Computed values

- amorphous InGaZnO4 of low density (4.75 g/cm³), H atom (neighbours Ga at 1.60 Å (which has 3 O), In at 2.33 Å (4 O); nearest O at 2.74 and 2.78 Å) at an O vacancy holding one H (charge 0; as H on metal; the missing O was bonded to 2 In and 1 Ga; nearest metals Ga at 1.8 Å, In at 2.3 Å, Zn at 2.9 Å, In at 3.0 Å and Ga at 3.1 Å): LAK on r2SCAN geometries (remark: a learned potential made the glass; this form is never the stable one in HSE06) net s spin on the atom (in its PAW sphere) 0.002 electrons